Task: estimate the GGA-PBEsol result for Ba4Zn2Al (space group R-3m).
Answer: DOS within ~0.2 eV of EF 0.924 states/eV per atom, shear modulus (VRH average) 11.22 GPa, VRH-averaged elastic modulus E 27.68 GPa, elastic stiffness coefficient c11 33.25 GPa, elastic stiffness coefficient c12 14.61 GPa and elastic stiffness coefficient c13 6.71 GPa

Q: What does r²SCAN give for Co2AgNi5 (space group P2) (-0.75% biaxial strain in the (001) plane)?
A: The DOS within ~0.2 eV of EF is 0.945 states/eV per atom, the spin polarization near the Fermi level is -71.72 %, the maximum local spin moment is 1.999 μ_B, the strain-induced change in total energy is 1.799 meV atom⁻¹ and the mean in-plane stress σ∥ (positive = tensile) is -3.091 GPa.

Task: estimate the HSE result for Ti₂Ir₄Ni₂B (space group I4/mmm).
Answer: DOS within ~0.2 eV of EF 0.505 states/eV per atom

Task: estimate the HISS result for Lu₂FeGaC (space group P4/mmm).
Answer: DOS within ~0.2 eV of EF 0.344 states/eV per atom

Q: What does r2SCAN-L give for TiAg (space group I4₁/amd)?
A: The DOS within ~0.2 eV of EF is 0.708 states/eV per atom, the average band velocity magnitude at EF is 3.451 10⁵ m/s, the spin polarization near the Fermi level is 18.85 %, the maximum local spin moment is 1.147 μ_B and the total-energy difference E − E_P4/mmm is -59.85 meV atom⁻¹.

Q: What does HSE give for W₃Ta₂NbAl₂ (space group Pm)?
A: The DOS within ~0.2 eV of EF is 0.679 states/eV per atom.

Q: What does GGA-PBEsol give for NbIrAgAl (space group P4₂/mmc) (on the lattice of NbIrCuAl)?
A: The DOS within ~0.2 eV of EF is 0.530 states/eV per atom.

Q: What does HSE give for LaPt₃Ge (space group P4mm)?
A: The DOS within ~0.2 eV of EF is 0.512 states/eV per atom, the shear modulus (VRH average) is 57.17 GPa, the VRH-averaged elastic modulus E is 150.6 GPa, the elastic stiffness coefficient c11 is 205.4 GPa, the elastic stiffness coefficient c12 is 89.69 GPa and the elastic stiffness coefficient c13 is 108.5 GPa.

Task: estimate the MS2 result for TaCu (space group Pm3̄m).
Answer: DOS within ~0.2 eV of EF 0.424 states/eV per atom

Task: estimate the SCAN+rVV10 result for Te₃As₄ (space group R3̄m) (+2.4% biaxial strain in the (0001) plane).
Answer: DOS within ~0.2 eV of EF 0.145 states/eV per atom, strain-induced change in total energy 9.623 meV atom⁻¹ and mean in-plane stress σ∥ (positive = tensile) 2.521 GPa

Q: What does GGA-PBEsol give for A15 V₃Au (+2% uniaxial strain along [110])?
A: The DOS within ~0.2 eV of EF is 1.742 states/eV per atom, the strain-induced change in total energy is 2.634 meV atom⁻¹ and the axial stress under uniaxial loading (tensile positive) is 3.251 GPa.

Q: What does GGA-PBEsol give for TaCo4Au (space group F-43m) (spins alternating (001) planes)?
A: The DOS within ~0.2 eV of EF is 1.862 states/eV per atom, the maximum local spin moment is 0.000 μ_B and the energy relative to the ferromagnetically initialized state is 29.23 meV per Co atom.

Q: What does AM05 give for TaPd₇ (space group I4/mmm)?
A: The DOS within ~0.2 eV of EF is 0.432 states/eV per atom.

Q: What does BLYP give for Fe₅Si (space group P6̄2m) (+0.5% biaxial strain in the (0001) plane)?
A: The DOS within ~0.2 eV of EF is 1.190 states/eV per atom, the spin polarization near the Fermi level is -51.73 % and the maximum local spin moment is 2.395 μ_B.

Task: estimate the HSE result for MnFe₃PtCo (space group Pmm2) (on the lattice of MnFe3PtPd).
Answer: DOS within ~0.2 eV of EF 0.335 states/eV per atom, spin polarization near the Fermi level -39.97 % and maximum local spin moment 3.788 μ_B

Task: estimate the PBEsol+D3(BJ) result for BaAu₃Ga (space group I4mm).
Answer: DOS within ~0.2 eV of EF 0.456 states/eV per atom